DFT results

compound & space group & case & theory & mean nearest-neighbor separation [Å] & film thickness (nucleus to nucleus) [Å] & shortest nearest-neighbor distance [Å] \\
\hline
ZrNbP & Pnma & (001) surface, 12.4 Å film & PBEsol & 2.568 & 10.61 & 2.505 \\
ordered Mg0.5Cd0.5F2 & Cmmm & (100) slab, d_slab = 7.0 Å & PBEsol & 2.021 & 6.855 & 1.907 \\